[MACE-MPA-0 (machine-learned potential)] Ag1 Cu2 Mn1 Se4 [Ama2, #40]: incompressibility = 55 GPa
[AM05] SrBaO4 [C2/m]: incompressibility = 78 GPa
[PET-OMat-S (machine-learned potential)] Ag1 Al4 Ir1 Ni2 [I4mm, #107]: incompressibility = 150 GPa
[PET-OMat-S (machine-learned potential)] Ag1 Ge2 Sn1 Te4 [P2/m, #10]: incompressibility = 48 GPa
[hybrid DFT (HSE06)] TlScF6 [R-3]: incompressibility = 11 GPa
[DFT (PBEsol)] In1 O1 Se2 Y1 [P4/nmm, #129]: incompressibility = 77 GPa
[DFT (r2SCAN)] MnPtSn [F-43m], on the lattice of UPtSn: incompressibility = 31 GPa
[rVV10] Ni2CuTe6 [C2/m]: incompressibility = 54 GPa
[DFT (PBEsol)] Cd2 Ga2 Sn3 [P-1, #2]: incompressibility = 52 GPa
[MACE-MPA-0 (machine-learned potential)] Ir1 Pt1 W2 [Pmmm, #47]: incompressibility = 345 GPa
[DFT (PBEsol)] C1 Si1 Ti3 [Cmcm, #63]: incompressibility = 176 GPa
[SevenNet-0 (machine-learned potential)] Ag7 Ga3 [C2/m, #12]: incompressibility = 76 GPa
[PET-MAD-S 1.6 (machine-learned potential)] CsBrF6 [R-3m]: incompressibility = 15 GPa
[GFN1-xTB (tight binding)] Ge1 Si2 Sn3 [C2221, #20]: incompressibility = 58 GPa
[PET-MAD-S 1.6 (machine-learned potential)] Ga3 La2 Pd1 Rh2 [Amm2, #38]: incompressibility = 85 GPa
[DFT (PBEsol)] PbZn2O3 [Immm]: incompressibility = 137 GPa
[DFT (r2SCAN)] Cd1 Lu6 Si1 Zn4 [Cmmm, #65]: incompressibility = 75 GPa
[SevenNet-l3i5 (machine-learned potential)] In1 Pt2 Y2 [P4/mbm, #127]: incompressibility = 95 GPa
[MACE-MPA-0 (machine-learned potential)] O2 Y3 [R-3m, #166], in the unit cell of Y3N2: incompressibility = 61 GPa
[SevenNet-0 (machine-learned potential)] O7 Si2 Sr3 [I4/mmm, #139]: incompressibility = 140 GPa
[EAM (force field)] Cu3 Pt5 [Cmmm, #65]: incompressibility = 226 GPa
[DFT (PBEsol)] Al2 Ir1 Rh3 W2 [Cmmm, #65]: incompressibility = 273 GPa
[SevenNet-l3i5 (machine-learned potential)] Al1 Cu1 F6 [R-3, #148]: incompressibility = 39 GPa
[MACE-MPA-0 (machine-learned potential)] Nb3 Si2 Sn2 Ti1 [P-3m1, #164], ordered P-3m1 structure with 20% unlike-atom pairs: incompressibility = 126 GPa